## α-cristobalite SiO2(101) with 4.9 single silanols per nm², reaction O-Mg(C5H5)* + N2H4 → O-Mg(NHNH2)* + CpH (co-reactant's ligand exchange; following O-H* + MgCp2 → O-Mg(C5H5)* + CpH; the grafted Mg is bonded to one O and one OH of the surface), 1.63 nm² cell
transition-state theory on rev-vdW-DF2//r2SCAN+rVV10 results
remark: r2SCAN+rVV10 missed its lab check on barriers; a lower path may exist; the products lie above the transition state
log10 of the barrier-crossing rate in s⁻¹ per vacant site from the gas phase at 200 °C and 1 Torr: 2.5
log10 of the barrier-crossing rate in s⁻¹ per vacant site from the gas phase at 300 °C and 1 Torr: 2.3
log10 of the barrier-crossing rate in s⁻¹ per vacant site from the gas phase at 400 °C and 1 Torr: 2.2
log10(k/s⁻¹) from the adsorbed state at 100 °C: 0.7
log10(k/s⁻¹) from the adsorbed state at 200 °C: 3.2
log10(k/s⁻¹) from the adsorbed state at 300 °C: 4.8

## Si(100)-(2×1), with one H on each dimer atom, etch step (*Si)2(*SiH)SiBr + Br2(g) → (*Si)2SiBr2 + *SiHBr (Br2 breaking the Si-Si dimer bond), 1.18 nm² cell
transition-state theory on RPBE//r2SCAN+rVV10 results
remark: r2SCAN+rVV10 missed its lab check on barriers; a lower path may exist; for an etchant aimed at that atom, though a free one may go elsewhere
log₁₀ of the barrier-crossing rate (s⁻¹ per free site) from the gas phase at 25 °C and 1 Torr: -10.4
log₁₀ of the barrier-crossing rate (s⁻¹ per free site) from the gas phase at 250 °C and 1 Torr: -5.0
log₁₀ of the barrier-crossing rate (s⁻¹ per free site) from the gas phase at 600 °C and 1 Torr: -2.0

## Ge(100) (2×1) surface with two H per dimer, one on each dimer atom, reaction Ge-H* + GaMe3 → Ge-GaMe2* + CH4 (ligand exchange on a hydrogen-ended surface), surface supercell of 1.28 nm²
transition-state theory on RPBE//r2SCAN+rVV10 results
remark: not checked against measurements
log10 r (r in s⁻¹ per free site), from the gas phase at 1 Torr and 100 °C: -17.7
log10 r (r in s⁻¹ per free site), from the gas phase at 1 Torr and 200 °C: -14.0
log10 r (r in s⁻¹ per free site), from the gas phase at 1 Torr and 300 °C: -11.5
log10 r (r in s⁻¹ per free site), from the gas phase at 1 Torr and 400 °C: -9.7

## non-crystalline Si3N4 with surface concentrations [NH2] = 4.3 nm⁻² and [NH] = 4.3 nm⁻², etch step (*N)2Si(OH)2 + H2O(g) → (*N)Si(OH)3 + *NH (H2O breaking the Si-N back bond; once the site has reacted with 1 H2O), Si site with initial bond lengths Si-O 1.65, 1.66 Å and Si-N 1.74, 1.74 Å, breaking the 1.74 Å bond, 1.16 nm² cell
transition-state theory on HSE06-D3(BJ)//r2SCAN+rVV10 results
remark: r2SCAN+rVV10 missed its lab check on barriers; its edge-sharing tetrahedra may be unusually reactive; one patch of a glass that a learned potential made; one site of one small amorphous model; the surface is metastable, as it has a lower form
log₁₀ of the barrier-crossing rate (s⁻¹ per free site) from the gas phase at 25 °C and 1 Torr: -13.3
log₁₀ of the barrier-crossing rate (s⁻¹ per free site) from the gas phase at 250 °C and 1 Torr: -6.8
log₁₀ of the barrier-crossing rate (s⁻¹ per free site) from the gas phase at 600 °C and 1 Torr: -3.3
log10(k/s⁻¹) for barrier crossing from the adsorbed state at 25 °C: -13.1
log10(k/s⁻¹) for barrier crossing from the adsorbed state at 250 °C: -2.0
log10(k/s⁻¹) for barrier crossing from the adsorbed state at 600 °C: 4.0